Simulation summary

At the r2SCAN level, CuAgSb (space group I4/mmm) shows a Cu 3d PDOS per atom integrated over occupied states of 9.8, a centroid of the occupied Cu 3d PDOS (E$_F$ = 0) of -3.29 eV, an Ag 4d PDOS per atom integrated over occupied states of 9.8, a centroid of the occupied Ag 4d PDOS (E$_F$ = 0) of -5.11 eV, a Sb 5s PDOS per atom integrated over occupied states of 1.8 and a centroid of the occupied Sb 5s PDOS (E$_F$ = 0) of -9.50 eV.
According to r2SCAN, Ba3Au4Zn7 (space group C2/m) has a mean atoms-in-molecules (AIM) charge on Ba of 1.29 e, a mean atoms-in-molecules (AIM) charge on Au of -1.06 e and a mean atoms-in-molecules (AIM) charge on Zn of 0.05 e.
At the r2SCAN level, tetragonal Al$_2$Ni$_2$Ba (space group #129) shows an atomic volume of 20.3 A^3/atom.
According to r2SCAN, Nb2BC (space group Cmcm) has an elastic constant C$_{44}$ of 148 GPa, an elastic constant C$_{55}$ of 255 GPa and an elastic constant C$_{66}$ of 141 GPa.